At the DFT (r2SCAN) level, NbO in Pm-3m, cubic (biaxial ε$_{∥}$ = +3%, (110) plane) shows a DOS near E$_{F}$ (about ±0.2 eV) of 0.376 states/eV per atom, an energy relative to the unstrained structure of 32.65 meV per atom and a ⟨σ$_{∥}$⟩ (tension positive) of 13.37 GPa. At the DFT (PBEsol) level, Ta$_{2}$VN$_{3}$ in Cm, monoclinic shows a DOS near E$_{F}$ (about ±0.2 eV) of 0.092 states/eV per atom, a G$_{H}$ of 249.8 GPa, an aggregate Young's modulus Y (VRH) of 607.2 GPa, a Poisson's ratio (Voigt–Reuss–Hill average) of 0.215, a v$_{L}$ (polycrystal) of 7.378 km s⁻¹ and a transverse sound velocity v$_{t}$ of the polycrystalline aggregate of 4.444 km s⁻¹.